| compound | space group | system | theory | theoretical Eg [eV] |
|---|---|---|---|---|
| Ga₅InN₆ | P3m1, No. 156 | - | HSE06 | 1.89 |
| Ti4CAs2N | P-3m1 | on the lattice of Ti4CSb2N | r2SCAN | 0.00 |